TiNiZn4Cd2 (No. 123)
functional: GGA-PBEsol
volume per atom: 15.1 A^3/atom

Pt2NiAl3 (No. 123)
functional: r²SCAN
optical reflectance for 589 nm light: 40.06 %
index of refraction at 589 nm: 2.194
optical constant k at λ = 589 nm: 2.107
index of refraction at 193 nm: 2.047
optical constant k at λ = 193 nm: 1.768

Ta3Ir2PdGaAl2 (Amm2)
functional: GGA-PBEsol
density of states N(E) averaged over approximately EF ± 0.2 eV: 0.479 states/eV per atom

PdNi2Sn (No. 123)
functional: RPA@PBEsol
remark: doubtful: it includes the strain energy of another functional's geometry
E_f: -0.30 eV/atom

La2Co2PbGe3Si2 (No. 45)
functional: MACE-MPA-0 (machine-learned potential)
E_f: -0.48 eV/atom

AlPSiS (P3m1)
functional: PET-OMAD-S+D3(BJ) (machine-learned potential)
volume per atom: 19.4 A^3/atom

tetragonal indium monotelluride, (100) in-plane biaxial strain of -2.4%, no out-of-plane cell relaxation
functional: HSE
total energy per atom referenced to zero strain: 7.411 meV per atom
average in-plane normal stress (+ tensile, − compressive): -1.591 GPa

Mg3HgZnSe5 (R3m)
functional: PET-MAD-S 1.6 (machine-learned potential)
lowest optical phonon frequency at Γ (imaginary shown as negative): 22.34 cm⁻¹